GGA-PBEsol predicts that YLuOs4Si4 (yttrium lutetium osmium silicide) in Cmmm, No. 65 has a density of states within about 0.4 eV of the Fermi energy of 0.566 states/eV per atom, an alloy formation enthalpy from the I4/mmm parent compounds YOs2Si2 and LuOs2Si2 of 0.748 meV/atom, a G_Hill of 86.99 GPa, a Young's modulus E in the Hill approximation of 226.0 GPa, a highest zone-center phonon frequency of the computed cell of 454.6 cm^-1 and a ν (Hill average) of 0.299.